DFT results

r2SCAN meta-GGA run on tetragonal Hf2ZrO6 (No. 136) finished: shear modulus = 105 GPa, Young's modulus = 273 GPa
r2SCAN meta-GGA run on Ba2Ca2Cu3O8 (I4/mmm), (001) surface finished: surface energy = 0.38 J/m²
r2SCAN meta-GGA run on hexagonal Sc2TiCO2 (No. 194), (10-10)-oriented surface finished: work function = 2.99 eV
r2SCAN meta-GGA run on rhombohedral Ni12Ge4SiTe7 (No. 160) finished: formation energy = -0.20 eV per atom
r2SCAN meta-GGA run on trigonal KLiNb2O4 (No. 164) finished: shear modulus = 102 GPa, Young's modulus = 252 GPa
r2SCAN meta-GGA run on monoclinic Y4SiTe3 (No. 13) finished: formation energy = -1.48 eV per atom
the study of doping limits (r²SCAN, against HSE06's band edges) run on monoclinic RhTaO4 (No. 13) finished: p-type doping limit above the valence-band top = 0.63 eV, n-type doping limit below the conduction-band bottom = 1.18 eV, lower doping limit = 0.63 eV
r2SCAN meta-GGA run on La5Th3Ge6 (R3), (21-31) surface finished: surface energy = 1.08 J/m²